{"formula": "free pair of neutral scandium and titanium atoms", "case": "lowest electronic state found", "xc": "scalar-relativistic r2SCAN", "highest occupied molecular orbital energy at a separation of 1.1 Å [eV]": -3.14, "highest occupied molecular orbital energy at a separation of 1.2 Å [eV]": -2.74, "highest occupied molecular orbital energy at a separation of 1.3 Å [eV]": -2.85, "highest occupied molecular orbital energy at a separation of 1.4 Å [eV]": -2.58, "highest occupied molecular orbital energy at a separation of 1.5 Å [eV]": -2.34, "highest occupied molecular orbital energy at a separation of 1.6 Å [eV]": -2.25}
{"formula": "free pair of neutral beryllium and aluminum atoms", "case": "lowest electronic state found", "xc": "scalar-relativistic r2SCAN", "highest occupied molecular orbital energy at a separation of 1.2 Å [eV]": -5.08, "highest occupied molecular orbital energy at a separation of 1.3 Å [eV]": -5.16, "highest occupied molecular orbital energy at a separation of 1.4 Å [eV]": -5.27, "highest occupied molecular orbital energy at a separation of 1.5 Å [eV]": -5.19, "highest occupied molecular orbital energy at a separation of 1.6 Å [eV]": -4.95, "highest occupied molecular orbital energy at a separation of 1.8 Å [eV]": -4.62}
{"formula": "free pair of neutral rubidium and cesium atoms", "case": "lowest electronic state found", "xc": "scalar-relativistic r2SCAN", "highest occupied molecular orbital energy at a separation of 3.75 Å [eV]": -2.47}
{"formula": "free pair of neutral hydrogen and indium atoms", "case": "lowest electronic state found", "xc": "scalar-relativistic r2SCAN", "highest occupied molecular orbital energy at a separation of 0.25 Å [eV]": -4.23, "highest occupied molecular orbital energy at a separation of 0.3 Å [eV]": -4.18, "highest occupied molecular orbital energy at a separation of 0.35 Å [eV]": -4.15, "highest occupied molecular orbital energy at a separation of 0.4 Å [eV]": -4.13, "highest occupied molecular orbital energy at a separation of 0.45 Å [eV]": -4.12, "highest occupied molecular orbital energy at a separation of 0.5 Å [eV]": -4.11}
{"formula": "an isolated pair of neutral O and Os atoms", "case": "lowest electronic state found", "xc": "scalar-relativistic r2SCAN", "highest occupied molecular orbital energy at a separation of 0.5 Å [eV]": -3.98, "highest occupied molecular orbital energy at a separation of 0.6 Å [eV]": -3.37, "highest occupied molecular orbital energy at a separation of 0.7 Å [eV]": -3.60, "highest occupied molecular orbital energy at a separation of 0.8 Å [eV]": -4.06, "highest occupied molecular orbital energy at a separation of 0.9 Å [eV]": -4.44, "highest occupied molecular orbital energy at a separation of 1 Å [eV]": -4.82}
{"formula": "free pair of neutral chlorine and lead atoms", "case": "lowest electronic state found", "xc": "scalar-relativistic r2SCAN", "highest occupied molecular orbital energy at a separation of 0.7 Å [eV]": -2.66, "highest occupied molecular orbital energy at a separation of 0.8 Å [eV]": -2.58, "highest occupied molecular orbital energy at a separation of 0.9 Å [eV]": -2.61, "highest occupied molecular orbital energy at a separation of 1 Å [eV]": -2.68, "highest occupied molecular orbital energy at a separation of 1.1 Å [eV]": -2.78, "highest occupied molecular orbital energy at a separation of 1.2 Å [eV]": -2.86}
{"formula": "free pair of neutral silicon and zirconium atoms", "case": "lowest electronic state found", "xc": "scalar-relativistic r2SCAN", "highest occupied molecular orbital energy at a separation of 1.1 Å [eV]": -3.11, "highest occupied molecular orbital energy at a separation of 1.2 Å [eV]": -3.46, "highest occupied molecular orbital energy at a separation of 1.3 Å [eV]": -3.56, "highest occupied molecular orbital energy at a separation of 1.4 Å [eV]": -3.47, "highest occupied molecular orbital energy at a separation of 1.5 Å [eV]": -3.16, "highest occupied molecular orbital energy at a separation of 1.6 Å [eV]": -3.66}
{"formula": "free pair of neutral strontium and silver atoms", "case": "lowest electronic state found", "xc": "scalar-relativistic r2SCAN", "highest occupied molecular orbital energy at a separation of 0.3 Å [eV]": -4.15, "highest occupied molecular orbital energy at a separation of 0.35 Å [eV]": -3.01, "highest occupied molecular orbital energy at a separation of 0.4 Å [eV]": -2.89, "highest occupied molecular orbital energy at a separation of 0.45 Å [eV]": -3.15, "highest occupied molecular orbital energy at a separation of 0.5 Å [eV]": -3.72, "highest occupied molecular orbital energy at a separation of 0.6 Å [eV]": -3.21}
{"formula": "free pair of neutral indium and bismuth atoms", "case": "lowest electronic state found", "xc": "scalar-relativistic r2SCAN", "highest occupied molecular orbital energy at a separation of 0.4 Å [eV]": -4.18, "highest occupied molecular orbital energy at a separation of 0.45 Å [eV]": -3.49, "highest occupied molecular orbital energy at a separation of 0.5 Å [eV]": -3.81, "highest occupied molecular orbital energy at a separation of 0.6 Å [eV]": -3.95, "highest occupied molecular orbital energy at a separation of 0.7 Å [eV]": -2.69, "highest occupied molecular orbital energy at a separation of 0.8 Å [eV]": -1.72}
{"formula": "free pair of neutral osmium and lead atoms", "case": "lowest electronic state found", "xc": "scalar-relativistic r2SCAN", "highest occupied molecular orbital energy at a separation of 1.6 Å [eV]": -4.74, "highest occupied molecular orbital energy at a separation of 1.8 Å [eV]": -4.78, "highest occupied molecular orbital energy at a separation of 2 Å [eV]": -4.78, "highest occupied molecular orbital energy at a separation of 2.2 Å [eV]": -4.52, "highest occupied molecular orbital energy at a separation of 2.4 Å [eV]": -4.38}
{"formula": "free pair of neutral silicon and copper atoms", "case": "lowest electronic state found", "xc": "scalar-relativistic r2SCAN", "highest occupied molecular orbital energy at a separation of 0.2 Å [eV]": -3.93, "highest occupied molecular orbital energy at a separation of 0.25 Å [eV]": -3.36, "highest occupied molecular orbital energy at a separation of 0.3 Å [eV]": -3.23, "highest occupied molecular orbital energy at a separation of 0.35 Å [eV]": -2.96, "highest occupied molecular orbital energy at a separation of 0.4 Å [eV]": -4.56, "highest occupied molecular orbital energy at a separation of 0.45 Å [eV]": -5.99}
{"formula": "free pair of neutral silicon and calcium atoms", "case": "lowest electronic state found", "xc": "scalar-relativistic r2SCAN", "highest occupied molecular orbital energy at a separation of 1 Å [eV]": -3.30, "highest occupied molecular orbital energy at a separation of 1.1 Å [eV]": -3.42, "highest occupied molecular orbital energy at a separation of 1.2 Å [eV]": -3.53, "highest occupied molecular orbital energy at a separation of 1.3 Å [eV]": -3.59, "highest occupied molecular orbital energy at a separation of 1.4 Å [eV]": -3.58, "highest occupied molecular orbital energy at a separation of 1.5 Å [eV]": -3.53}
{"formula": "free pair of neutral beryllium and iridium atoms", "case": "lowest electronic state found", "xc": "scalar-relativistic r2SCAN", "highest occupied molecular orbital energy at a separation of 1.6 Å [eV]": -5.07}
{"formula": "free pair of neutral argon and cobalt atoms", "case": "lowest electronic state found", "xc": "scalar-relativistic r2SCAN", "highest occupied molecular orbital energy at a separation of 1.8 Å [eV]": -4.04, "highest occupied molecular orbital energy at a separation of 2 Å [eV]": -4.04, "highest occupied molecular orbital energy at a separation of 2.2 Å [eV]": -4.11, "highest occupied molecular orbital energy at a separation of 2.4 Å [eV]": -4.01, "highest occupied molecular orbital energy at a separation of 2.6 Å [eV]": -3.98, "highest occupied molecular orbital energy at a separation of 2.8 Å [eV]": -4.01}
{"formula": "free pair of neutral zinc and tin atoms", "case": "lowest electronic state found", "xc": "scalar-relativistic r2SCAN", "highest occupied molecular orbital energy at a separation of 1.3 Å [eV]": -5.53, "highest occupied molecular orbital energy at a separation of 1.4 Å [eV]": -5.66, "highest occupied molecular orbital energy at a separation of 1.5 Å [eV]": -5.68, "highest occupied molecular orbital energy at a separation of 1.6 Å [eV]": -5.49, "highest occupied molecular orbital energy at a separation of 1.8 Å [eV]": -5.18, "highest occupied molecular orbital energy at a separation of 2 Å [eV]": -4.94}
{"formula": "free pair of neutral phosphorus and iodine atoms", "case": "lowest electronic state found", "xc": "scalar-relativistic r2SCAN", "highest occupied molecular orbital energy at a separation of 2 Å [eV]": -5.15, "highest occupied molecular orbital energy at a separation of 2.2 Å [eV]": -5.56}
{"formula": "free pair of neutral zinc and osmium atoms", "case": "lowest electronic state found", "xc": "scalar-relativistic r2SCAN", "highest occupied molecular orbital energy at a separation of 2.4 Å [eV]": -4.56}
{"formula": "an isolated pair of neutral Ru and Lu atoms", "case": "lowest electronic state found", "xc": "scalar-relativistic r2SCAN", "highest occupied molecular orbital energy at a separation of 0.35 Å [eV]": -5.50, "highest occupied molecular orbital energy at a separation of 0.4 Å [eV]": -2.72, "highest occupied molecular orbital energy at a separation of 0.45 Å [eV]": -3.05, "highest occupied molecular orbital energy at a separation of 0.5 Å [eV]": -2.13, "highest occupied molecular orbital energy at a separation of 0.6 Å [eV]": -1.87, "highest occupied molecular orbital energy at a separation of 0.7 Å [eV]": -2.09}
{"formula": "free pair of neutral helium and chlorine atoms", "case": "lowest electronic state found", "xc": "scalar-relativistic r2SCAN", "highest occupied molecular orbital energy at a separation of 1.2 Å [eV]": -4.56, "highest occupied molecular orbital energy at a separation of 1.3 Å [eV]": -5.66, "highest occupied molecular orbital energy at a separation of 1.4 Å [eV]": -6.65, "highest occupied molecular orbital energy at a separation of 1.5 Å [eV]": -7.50, "highest occupied molecular orbital energy at a separation of 1.6 Å [eV]": -8.19, "highest occupied molecular orbital energy at a separation of 1.8 Å [eV]": -8.25}
{"formula": "free pair of neutral nickel and strontium atoms", "case": "lowest electronic state found", "xc": "scalar-relativistic r2SCAN", "highest occupied molecular orbital energy at a separation of 0.25 Å [eV]": -3.69, "highest occupied molecular orbital energy at a separation of 0.3 Å [eV]": -4.37, "highest occupied molecular orbital energy at a separation of 0.35 Å [eV]": -5.10, "highest occupied molecular orbital energy at a separation of 0.4 Å [eV]": -5.32, "highest occupied molecular orbital energy at a separation of 0.45 Å [eV]": -3.76, "highest occupied molecular orbital energy at a separation of 0.5 Å [eV]": -3.86}
{"formula": "free pair of neutral beryllium and silicon atoms", "case": "lowest electronic state found", "xc": "scalar-relativistic r2SCAN", "highest occupied molecular orbital energy at a separation of 2 Å [eV]": -5.23}
{"formula": "an isolated pair of neutral Sc and Pd atoms", "case": "lowest electronic state found", "xc": "scalar-relativistic r2SCAN", "highest occupied molecular orbital energy at a separation of 0.6 Å [eV]": -2.87, "highest occupied molecular orbital energy at a separation of 0.7 Å [eV]": -2.74, "highest occupied molecular orbital energy at a separation of 0.8 Å [eV]": -2.76, "highest occupied molecular orbital energy at a separation of 0.9 Å [eV]": -2.89, "highest occupied molecular orbital energy at a separation of 1 Å [eV]": -3.00, "highest occupied molecular orbital energy at a separation of 1.1 Å [eV]": -3.05}
{"formula": "an isolated pair of neutral Be and V atoms", "case": "lowest electronic state found", "xc": "scalar-relativistic r2SCAN", "highest occupied molecular orbital energy at a separation of 1.3 Å [eV]": -4.69, "highest occupied molecular orbital energy at a separation of 1.4 Å [eV]": -4.24, "highest occupied molecular orbital energy at a separation of 1.5 Å [eV]": -3.39, "highest occupied molecular orbital energy at a separation of 1.6 Å [eV]": -3.27, "highest occupied molecular orbital energy at a separation of 1.8 Å [eV]": -3.09, "highest occupied molecular orbital energy at a separation of 2 Å [eV]": -4.04}
{"formula": "free pair of neutral nitrogen and calcium atoms", "case": "lowest electronic state found", "xc": "scalar-relativistic r2SCAN", "highest occupied molecular orbital energy at a separation of 0.35 Å [eV]": -4.19, "highest occupied molecular orbital energy at a separation of 0.4 Å [eV]": -3.27, "highest occupied molecular orbital energy at a separation of 0.45 Å [eV]": -1.78, "highest occupied molecular orbital energy at a separation of 0.6 Å [eV]": -2.46, "highest occupied molecular orbital energy at a separation of 0.7 Å [eV]": -2.40, "highest occupied molecular orbital energy at a separation of 0.8 Å [eV]": -2.32}
{"formula": "free pair of neutral beryllium and scandium atoms", "case": "lowest electronic state found", "xc": "scalar-relativistic r2SCAN", "highest occupied molecular orbital energy at a separation of 2.2 Å [eV]": -3.75}
{"formula": "an isolated pair of neutral Rh and Os atoms", "case": "lowest electronic state found", "xc": "scalar-relativistic r2SCAN", "highest occupied molecular orbital energy at a separation of 0.4 Å [eV]": -4.43, "highest occupied molecular orbital energy at a separation of 0.45 Å [eV]": -3.84, "highest occupied molecular orbital energy at a separation of 0.5 Å [eV]": -3.60, "highest occupied molecular orbital energy at a separation of 0.6 Å [eV]": -4.31, "highest occupied molecular orbital energy at a separation of 0.7 Å [eV]": -3.98, "highest occupied molecular orbital energy at a separation of 0.8 Å [eV]": -3.90}
{"formula": "free pair of neutral carbon and vanadium atoms", "case": "lowest electronic state found", "xc": "scalar-relativistic r2SCAN", "highest occupied molecular orbital energy at a separation of 0.1 Å [eV]": -2.32, "highest occupied molecular orbital energy at a separation of 0.125 Å [eV]": -4.64, "highest occupied molecular orbital energy at a separation of 0.15 Å [eV]": -4.73, "highest occupied molecular orbital energy at a separation of 0.2 Å [eV]": -4.83, "highest occupied molecular orbital energy at a separation of 0.25 Å [eV]": -4.86, "highest occupied molecular orbital energy at a separation of 0.3 Å [eV]": -4.42}
{"formula": "free pair of neutral yttrium and cesium atoms", "case": "lowest electronic state found", "xc": "scalar-relativistic r2SCAN", "highest occupied molecular orbital energy at a separation of 0.8 Å [eV]": -3.28, "highest occupied molecular orbital energy at a separation of 0.9 Å [eV]": -3.27, "highest occupied molecular orbital energy at a separation of 1 Å [eV]": -3.15, "highest occupied molecular orbital energy at a separation of 1.1 Å [eV]": -3.23, "highest occupied molecular orbital energy at a separation of 1.2 Å [eV]": -3.55, "highest occupied molecular orbital energy at a separation of 1.3 Å [eV]": -3.37}
{"formula": "an isolated pair of neutral Cr and Ta atoms", "case": "lowest electronic state found", "xc": "scalar-relativistic r2SCAN", "highest occupied molecular orbital energy at a separation of 0.7 Å [eV]": -2.34, "highest occupied molecular orbital energy at a separation of 0.8 Å [eV]": -2.83, "highest occupied molecular orbital energy at a separation of 0.9 Å [eV]": -2.98, "highest occupied molecular orbital energy at a separation of 1 Å [eV]": -3.01, "highest occupied molecular orbital energy at a separation of 1.1 Å [eV]": -3.06, "highest occupied molecular orbital energy at a separation of 1.2 Å [eV]": -3.16}
{"formula": "free pair of neutral zinc and cadmium atoms", "case": "lowest electronic state found", "xc": "scalar-relativistic r2SCAN", "highest occupied molecular orbital energy at a separation of 0.8 Å [eV]": -5.82, "highest occupied molecular orbital energy at a separation of 0.9 Å [eV]": -5.79, "highest occupied molecular orbital energy at a separation of 1 Å [eV]": -5.49, "highest occupied molecular orbital energy at a separation of 1.1 Å [eV]": -4.66, "highest occupied molecular orbital energy at a separation of 1.2 Å [eV]": -4.41, "highest occupied molecular orbital energy at a separation of 1.3 Å [eV]": -4.16}
{"formula": "an isolated pair of neutral Ar and I atoms", "case": "lowest electronic state found", "xc": "scalar-relativistic r2SCAN", "highest occupied molecular orbital energy at a separation of 0.6 Å [eV]": -3.75, "highest occupied molecular orbital energy at a separation of 0.7 Å [eV]": -3.46, "highest occupied molecular orbital energy at a separation of 0.8 Å [eV]": -3.44, "highest occupied molecular orbital energy at a separation of 0.9 Å [eV]": -4.57, "highest occupied molecular orbital energy at a separation of 1 Å [eV]": -3.20, "highest occupied molecular orbital energy at a separation of 1.1 Å [eV]": -2.17}
{"formula": "an isolated pair of neutral Ar and Hg atoms", "case": "lowest electronic state found", "xc": "scalar-relativistic r2SCAN", "highest occupied molecular orbital energy at a separation of 0.3 Å [eV]": -4.30, "highest occupied molecular orbital energy at a separation of 0.35 Å [eV]": -3.89, "highest occupied molecular orbital energy at a separation of 0.4 Å [eV]": -3.53, "highest occupied molecular orbital energy at a separation of 0.45 Å [eV]": -2.78, "highest occupied molecular orbital energy at a separation of 0.5 Å [eV]": -2.17, "highest occupied molecular orbital energy at a separation of 0.6 Å [eV]": -2.73}